Simulation summary

crystal	symmetry	system	method	remark	result	expt.
Y5Sb3	P63/mcm	neutral Y vacancy, Y-rich	r2SCAN	-	energy of formation 0.89 eV	-
(010) orthorhombic La2Rh5B4 surface	Fmmm, orthorhombic	-	PET-MAD, on structures that it relaxed and DFT didn't	on (010), next to B and La	dissociation barrier of adsorbed N2 (MLIP, on MLIP-relaxed structures) 0.25 eV; MLIP energy of adjacent coadsorbed N2 fragments (MLIP-relaxed structures) -3.50 eV	-
Y2SiSe	I41/amd	-	r²SCAN+rVV10	-	elongation of the equilibrium crystal habit 1; particle flatness (Wulff model) 1; mean specific surface energy of the Wulff polyhedron 0.93 J/m²; nanoparticle formation energy (size 5 nm) -1.343 eV atom⁻¹; Wulff shape sphericity Ψ 0.84	-
monoclinic Sr3Al2As4	C2/c, monoclinic	-	r2SCAN	-	enthalpy of formation -1.17 eV atom⁻¹	-
(131) orthorhombic ReGa2 surface	Fddd, orthorhombic	-	r2SCAN	-	r2SCAN-calculated energy of nondissociative adsorption of N2 -0.83 eV	-
orthorhombic Nd3FeO6	Cmc21, orthorhombic	-	HSE06, on the structure from r²SCAN	-	ε∞ 4.02	-
orthorhombic Zr2ZnN	Cmcm, orthorhombic	-	r2SCAN	-	elongation of the equilibrium crystal habit 1.05; particle flatness (Wulff model) 1.08; largest {hkl} Wulff area fraction 33 %; mean specific surface energy of the Wulff polyhedron 1.766 J/m²; nanoparticle formation energy (size 5 nm) -0.926 eV atom⁻¹; Wulff shape sphericity Ψ 0.92	-
Y11Mg9Cu4	Cmmm	-	r2SCAN	-	calculated density 3.99 g/cm3; formation energy with respect to competing phases 6 meV atom⁻¹; crystal binding energy relative to isolated atoms 3.34 eV atom⁻¹; density of states at the Fermi level 0.83 per eV per atom	-
(151) orthorhombic MgZr2In3 surface	Cmmm, orthorhombic	-	r2SCAN	-	surface formation energy 1.24 J/m²	-
tetragonal Sr3Zn	P4/mmm, tetragonal	-	r²SCAN+rVV10	-	net magnetization 0.00 Bohr magnetons per atom	-
Sc9In3N2	P-3m1	-	r²SCAN+rVV10	-	modulus of rigidity 57 GPa; Young's modulus of elasticity 143 GPa	-
tetragonal In5AsP4	I-4, tetragonal	-	HSE06	-	calculated direct band gap 1.21 eV; calculated Eg^SOC 1.16 eV	-
rhombohedral ScIn3Te6	R3, rhombohedral	-	r2SCAN	-	electronic dielectric permittivity εel (r2SCAN meta-GGA) 15.90	-
MgCoGe2	Cmcm	(001) surface	r2SCAN	-	r2SCAN-calculated energy of nondissociative adsorption of NH3 -0.51 eV	-
monoclinic Bi7RuSb24S48	Cm, monoclinic	-	r²SCAN+rVV10	-	calculated density 5.05 g/cm3; formation energy with respect to competing phases 69 meV atom⁻¹; crystal binding energy relative to isolated atoms 3.28 eV atom⁻¹; density of states at the Fermi level 0.00 per eV per atom	-
(001) tetragonal Zr2As3Se surface	P4mm, tetragonal	-	r2SCAN	-	surface formation energy 0.59 J/m²	-
rhombohedral LiInO2	R-3m, rhombohedral	-	r2SCAN	-	mean atomic volume 10.9 Å^3/atom	-
monoclinic NaMnFe2(PO4)3	C2/c, monoclinic	-	r²SCAN+U	-	calculated density 3.58 g/cm3; formation energy with respect to competing phases -9 meV atom⁻¹	density = 3.62 g/cm³ (alluaudite, calculated from X-ray cell)
monoclinic SbAsO4	P21/m, monoclinic	-	DD-RSH-CAM with spin-orbit coupling	-	calculated DD-RSH-CAM Eg(min. direct) − Eg(fundamental) 0.25 eV	-
tetragonal InAlP2	P-4m2, tetragonal	gold-for-indium substitution (Au_In)	r²SCAN, against HSE06's band edges	-	position of the defect's donor level below E_CBM 1.91 eV; acceptor level above the VBM 0.74 eV; depth ΔE of the deepest defect level from the closer of Ec and Ev 0.93 eV; defect emission peak energy 1.20 eV; classical barrier for nonradiative carrier capture 2.62 eV	-
AlB2-type NbB2	P6/mmm	(10-11) surface	the study of adsorption in BEEF-vdW (on RPBE's structures)	-	σ(E_ads) of CO from the BEEF-vdW ensemble 0.12 eV	-
tungstenite (WS2)	P63/mmc, hexagonal	bismuth-for-sulfur substitution (Bi_S)	the study of a defect (r²SCAN+rVV10, against HSE06's band edges)	-	ΔEf of the defect at midgap under optimal growth conditions for its formation 1.37 eV	-
monoclinic Zn17CrW18N36	C2/m, monoclinic	-	r2SCAN	-	calculated density 11.67 g/cm3; formation energy with respect to competing phases 45 meV atom⁻¹; crystal binding energy relative to isolated atoms 5.20 eV atom⁻¹	-
hexagonal Ti5Si3C	P63/mcm, hexagonal	-	PBEsol	-	calculated density 4.59 g/cm3; formation energy with respect to competing phases -22 meV atom⁻¹; density of states at the Fermi level 0.59 per eV per atom	-